Al2Ga2Te2SeS, 2D sheet / MACE-MPA-0 (machine-learned potential) / mixing enthalpy ΔH_mix with respect to Ga4Te2SeS and Al4Te2SeS in the same 2D structure: -16.06 meV per atom
scandium orthoaluminate (ScAlO3) (C2/m, no. 12), neutral O monovacancy (V_O) (4-fold site), 30-atom cell, from the pure elements / MACE-MPA-0+D3(BJ) (machine-learned potential) / formation energy: 7.15 eV